{"formula": "tetragonal AlGa₂Zr(100) slab", "sg": "I4̄m2, tetragonal", "case": "thickness t = 7.7 Å", "xc": "MS-B86bl", "density of states within about 0.2 eV of the Fermi level [states/eV per atom]": 0.532}
{"formula": "trigonal ZrHf₂S₄Se₂", "sg": "P3m1, trigonal", "xc": "optB88-vdW", "calculated widest gap near the Fermi level [eV]": 0.533, "calculated gap between filled and empty levels [eV]": 0.533}
{"formula": "rhombohedral SnCdPb₃S₅(112̄0) slab", "sg": "R3m, rhombohedral", "case": "thickness t = 8.2 Å", "xc": "PBEsol", "calculated band gap [eV]": 1.27}
{"formula": "tetragonal AlRuMo(110) slab", "sg": "I4mm, tetragonal", "case": "thickness t = 6.2 Å", "xc": "r2SCAN+SOC", "calculated band gap [eV]": 0.00}
{"formula": "tetragonal Ni₂RuW", "sg": "P4/mmm, tetragonal", "xc": "HSE06", "density of states within about 0.4 eV of the Fermi level [states/eV per atom]": 0.511}
{"formula": "monoclinic In₃AuSr₂", "sg": "Cm, monoclinic", "xc": "PET-OMat-S (machine-learned potential)", "remark": "without LO-TO splitting", "top optical phonon [cm⁻¹]": 141}
{"formula": "MnPdTe4", "case": "(010) film, about 8 Å thick ({11-20} on the underlying hexagonal axes), with Fe for the outermost Mn", "xc": "PBEsol+DMFT", "largest lasting moment of a d shell in the paramagnet [μB]": 2.878, "largest instantaneous moment of a d shell [μB]": 3.162}
{"formula": "rhombohedral WIn₃O₃F₃", "sg": "R3, rhombohedral", "xc": "r²SCAN", "hole mass (harmonic mean over directions) [m_e]": 1.171, "median energy of the optical transitions [eV]": 4.379}
{"formula": "orthorhombic RbH₃O₂", "sg": "Cmc2₁, orthorhombic", "case": "point defect Cs_{Rb}, 1/6 substitution", "xc": "HSE06", "calculated widest gap near the Fermi level [eV]": 5.895, "calculated gap between filled and empty levels [eV]": 5.895}
{"formula": "rhombohedral ZnAu₄(101̄1) slab", "sg": "R3̄m, rhombohedral", "case": "thickness t = 5.0 Å", "xc": "HISS", "work function [eV]": 4.77}
{"formula": "Bi₃Pd₂Sr₂", "case": "thin film exposing the (100) face, approximately 11 Å thick, indexed in the ordered unit cell, with Sb on the outermost Bi sites", "xc": "r²SCAN", "remark": "doubtful", "work function [eV]": 3.06}
{"formula": "LiAuC2", "sg": "P-6m2", "xc": "r²SCAN", "calculated widest gap near the Fermi level [eV]": 1.529, "calculated gap between filled and empty levels [eV]": 1.529}
{"formula": "triclinic WTa₂CN₂", "sg": "P1, triclinic", "case": "neutral point defect V_{W}, supercell size: 36 atoms", "xc": "MVS", "density of states within about 0.4 eV of the Fermi level [states/eV per atom]": 0.202}
{"formula": "Nb3Si2", "sg": "P4/mbm", "case": "Au substituting for Si, 1 in 12", "xc": "r2SCAN+rVV10", "substitution energy [eV]": 1.28}
{"formula": "hexagonal Ga₂CuTi₆", "sg": "P6̄2m, hexagonal", "case": "neutral point defect V_{Ti} (12-fold site), supercell size: 27 atoms", "xc": "HSE12s", "density of states within about 0.4 eV of the Fermi level [states/eV per atom]": 0.809}
{"formula": "orthorhombic Al₅Cu₂CoRu(010) slab", "sg": "Imm2, orthorhombic", "case": "thickness t = 6.2 Å", "xc": "r²SCAN", "remark": "doubtful: it includes the strain energy of another functional's geometry", "surface energy [J/m²]": 1.33}
{"formula": "orthorhombic MoTiSi", "sg": "Pnma, orthorhombic", "xc": "PBEsol", "remark": "without LO-TO splitting", "top optical phonon [cm⁻¹]": 464}
{"formula": "monoclinic Sn₃TiS₄Se₄", "sg": "C2, monoclinic", "xc": "r²SCAN", "calculated widest gap near the Fermi level [eV]": 0.423, "calculated gap between filled and empty levels [eV]": 0.423}
{"formula": "monoclinic MnSrF₅", "sg": "C2/c, monoclinic", "case": "point defect Br_{F} (site 1 of 3), 1/20 substitution", "xc": "r²SCAN", "remark": "not the ground state", "substitution energy [eV]": 2.88}
{"formula": "InAlPAs", "sg": "I212121", "case": "Sn substituting for Al, 1 in 8", "xc": "r²SCAN", "substitution energy [eV]": 2.22}
{"formula": "WPt5Cu4", "sg": "P4/mmm", "case": "(110) surface, 7.8 Å film", "xc": "PBEsol", "surface energy [J/m²]": 2.34}
{"formula": "tetragonal WBe₁₂", "sg": "I4/mmm, tetragonal", "case": "neutral point defect Hᵢ, W-rich environment, 52 atoms per supercell", "xc": "HSE06", "remark": "doubtful: it includes the strain energy of another functional's geometry", "defect formation energy [eV]": 1.09}
{"formula": "tetragonal Ba₃O₂(110) slab", "sg": "I4₁md, tetragonal", "case": "thickness t = 8.2 Å", "xc": "r²SCAN", "mean distance to the nearest neighbour [Å]": 2.419, "distance between the film's outermost nuclei [Å]": 7.823, "shortest distance between two atoms [Å]": 2.285}
{"formula": "monoclinic In₈N₄P₂SbAs", "sg": "Cm, monoclinic", "xc": "r²SCAN", "volume [Å³ per atom]": 21.5}
{"formula": "trigonal AlGa₅P₂As₄", "sg": "P3m1, trigonal", "case": "point defect Ge_{P} (site 2 of 2), 1/8 substitution", "xc": "HSE06", "remark": "doubtful", "net spin moment of the cell [μB]": 0.000, "largest spin moment on one atom [μB]": 0.000}
{"formula": "Y6In5Ga", "sg": "Cmmm", "case": "(100) surface, 7.8 Å film", "xc": "HSE06", "work function [eV]": 3.76}
{"formula": "Mg6Sn5Bi", "sg": "Immm", "case": "(001) surface, 21.7 Å film", "xc": "HSE06", "density of states within about 0.2 eV of the Fermi level [states/eV per atom]": 0.428}
{"formula": "tetragonal W₅Ta₄", "sg": "I4/mmm, tetragonal", "xc": "r2SCAN-L", "calculated band gap [eV]": 0.00}
{"formula": "monoclinic Pd₂WNbSi₂", "sg": "P2₁/m, monoclinic", "case": "point defect Cd_{Pd} (site 1 of 2), 1/8 substitution", "xc": "r²SCAN", "density of states within about 0.4 eV of the Fermi level [states/eV per atom]": 0.426}
{"formula": "monoclinic Mo₃NbS₄Se₄", "sg": "Cm, monoclinic", "xc": "BEEF-vdW", "density of states within about 0.4 eV of the Fermi level [states/eV per atom]": 0.329}
{"formula": "rhombohedral LaMg₈Sb₆", "sg": "R3̄, rhombohedral", "xc": "PET-OMat-S (machine-learned potential)", "elastic constant C44 [GPa]": 22.30, "Poisson's ratio (Hill average)": 0.304, "longitudinal speed of sound in a polycrystal [km/s]": 3.914, "transverse speed of sound in a polycrystal [km/s]": 2.078, "elastic Debye temperature [K]": 228.1}
{"formula": "tetragonal SnPd₂La₂(100) slab", "sg": "P4/mbm, tetragonal", "case": "thickness t = 7.8 Å", "xc": "r²SCAN", "mean distance to the nearest neighbour [Å]": 2.870, "distance between the film's outermost nuclei [Å]": 6.329, "shortest distance between two atoms [Å]": 2.762}